{"formula": "bare GaAs(110) with an in-plane strain of +3.0%", "case": "reaction AsH3(g) → AsH2* + H* (dissociative adsorption; AsH2 goes to the Ga atom and H to the As atom) at two bonded surface atoms (bare Ga and bare As), 1.44 nm² slab cell", "xc": "HSE06-D3(BJ)//r2SCAN+rVV10", "remark": "r2SCAN+rVV10 missed its lab check on barriers", "activation barrier relative to the adsorbed state [eV]": 1.16, "ETS − E(separated reactants) [eV]": 0.32, "backward reaction barrier [eV]": 1.31}
{"formula": "Re", "sg": "P63/mmc", "case": "Cr migration by the vacancy mechanism, on Re's site, paired with a vacancy of Re", "xc": "r2SCAN", "remark": "not checked against measurements", "3D migration barrier [eV]": 1.58, "energy of the highest solute–vacancy exchange transition state above the lowest-energy solute–vacancy pair [eV]": 1.07, "impurity–vacancy binding energy (positive if attractive) [eV]": 0.12}
{"formula": "In-Zn-O in the amorphous phase (In:Zn at. ratio 5:1)", "case": "O atom (bonded to 3 In and 1 Zn; 3.21 Å from the defect) at an O vacancy with one H 2.1 Å away (charge -1; as H on metal; the missing O was bonded to 3 In; the metals nearest to the vacant site are In at 1.7 Å, In at 1.8 Å, In at 2.2 Å, In at 3.6 Å and In at 3.9 Å)", "xc": "HSE06 on r2SCAN geometries", "remark": "such values missed their lab check; a learned potential made the glass; the structure isn't a minimum in HSE06; metals trap two of the electrons, and in HSE06 such forms are almost never as stable as charge +1", "¹⁷O QCC (C_Q) [MHz]": 1.88}
{"formula": "gaseous ethylenediamine", "case": "N atom (bonded to 2 H and C; N-C 1.47 Å), free molecule", "xc": "all-electron r2SCAN ΔSCF on r2SCAN+rVV10 geometries", "N 1s CLS relative to N coordinated to 3 H in an isolated NH₃ molecule [eV]": -0.55}